compound; symmetry; case; method; remark; substitution energy [eV]
Zr₂RuZn; No. 123; point defect Pt(Ru), 1 in 8; DFT-PBEsol; -; -0.49
HfNbO₄; No. 113; point defect N(O) (next to 2 Hf and 1 Nb), 1 in 16; DFT-HSE06; doubtful: the cell isn't fully relaxed; 2.28
Pd₄SiP; No. 70; point defect Ge(Si), 1 in 4; DFT-r2SCAN; -; 0.53
SiO₂; No. 9; point defect Ga(Si) (site 2 of 2), 1 in 16; DFT-HSE06; doubtful: it includes the strain energy of another functional's geometry; 6.68